First-principles data

HSE06-D3(BJ)//r2SCAN+rVV10 predicts that the reaction OH* + MeSH → SMe* + H2O (MeSH = methanethiol) on non-crystalline SiO₂ with 4.1 surface OH groups per square nanometer (A = 1.45 nm² per cell) (remark: r2SCAN+rVV10 missed its lab check on barriers; one patch of a glass that a learned potential made; the reference surface relaxed to a lower form; the slab has a lower form) has a transition-state level, with the zero of energy at the separated reactants of 1.10 eV.
rev-vdW-DF2//r2SCAN+rVV10 gives the reaction Ru(EtCp)(NC4H4) → Ru(EtCp)* + NC4H4* (Ru(EtCp)(NC4H4) = (ethylcyclopentadienyl)(pyrrolyl)ruthenium) on bare TiSi₂ (C54) (001) (A = 1.57 nm² per cell) (remark: r2SCAN+rVV10 missed its lab check on barriers; a higher saddle may lie on the way; the slab has a lower form) a transition-state level, with the zero of energy at the separated reactants of -3.66 eV.
HSE06-D3(BJ)//r2SCAN+rVV10 gives the reaction O-H* + Ru(C6H6)(chd) → O-Ru(C6H6)(chd·H)* (Ru(C6H6)(chd) = (benzene)(1,3-cyclohexadiene)ruthenium) on non-crystalline Al₂O₃ with 7.2 surface OH groups per square nanometer (A = 1.11 nm² per cell) (remark: r2SCAN+rVV10 missed its lab check on barriers; a lower path may exist; one patch of a glass that a learned potential made; other bonds change too; the slab has a lower form) a transition-state level, with the zero of energy at the separated reactants of -0.10 eV.
HSE06-D3(BJ)//r2SCAN+rVV10 gives the reaction N-H* + HfBr4 → N-HfBr3* + HBr (first ligand exchange) on β-Si3N4(0001) with 6.0 NH2 and 6.0 NH per nm² (1.50 nm² cell) (remark: r2SCAN+rVV10 missed its lab check on barriers; a lower path may exist) a ΔE‡ measured from the infinitely separated reactants of -0.84 eV and a reverse activation barrier with an intermediate as starting state of 0.70 eV.
r2SCAN on r2SCAN+rVV10 geometries gives the reaction Si-Si + H2O → Si-OH + H-Si of one molecule with one Si-Si bond in a-SiOₓ (x = 1.5, Si₄₄O₆₆ model) (mean from a sample of 2 typical bonds) (remark: barely checked against measurements; the glass is a bond-switching model; probably about 0.2 eV too low, to judge by coupled cluster on molecules; many such bonds gave no path) an energy of the transition state with respect to the separated reactants (free molecule and glass) of 2.10 eV and an energy barrier relative to the most stable pre-reaction complex at the bond of 2.45 eV.
optB88-vdW//r2SCAN+rVV10 predicts that the reaction HfCpCl3 → Hf(C5H5)Cl2* + Cl* (HfCpCl3 = trichloro(cyclopentadienyl)hafnium) at a full inhibitor layer of acetylacetone (enol) (bound by Hacac → C5H7O2* + ½ H2; 2.7 per nm²), less one molecule per cell, on bare W(110) (1.48 nm² cell) (remark: not checked against measurements) has a transition-state level, with the zero of energy at the separated reactants of -1.81 eV, a transition-state energy relative to the adsorbed state of 0.33 eV and an adsorbed-product state energy with respect to the isolated reactants of -1.96 eV.
r2SCAN+rVV10 gives the reaction Hf(MeCp)2Me(OMe) → Hf(MeCp)2(OMe)* + Me* (Hf(MeCp)2Me(OMe) = methoxo(methyl)bis(methylcyclopentadienyl)hafnium) at a full inhibitor layer of 3-hexyne (bound by hexyne → C6H9* + ½ H2; 2.7 per nm²) on bare Cu(111) surface (A = 1.48 nm² per cell) (remark: not checked against measurements; an unconfirmed saddle; the inhibitors move aside, over an unknown barrier) a transition-state level, with the zero of energy at the separated reactants of 2.22 eV, a transition-state energy relative to the adsorbed state of 2.94 eV and a transition-state energy difference between the inhibited and uninhibited surfaces (inhibited − uninhibited, each at its best site) of 2.85 eV.
rev-vdW-DF2//r2SCAN+rVV10 predicts that the reaction [C4H12NSi]* + Zr(NMe2)4 → NMe2* + [C4H12NSi]Zr(NMe2)3* (Zr(NMe2)4 = tetrakis(dimethylamido)zirconium) at a full inhibitor layer of bis(dimethylamino)dimethylsilane (bound by SiMe2(NMe2)2 → SiC4H12N* + C2H6N*; 1.1 per nm²) on pristine (100) surface of TiN (A = 1.78 nm² per cell) (remark: not checked against measurements; a higher saddle may lie on the way; from a constrained structure, not a true saddle) has a transition-state level, with the zero of energy at the separated reactants of 2.28 eV and a transition-state energy relative to the adsorbed state of 2.98 eV.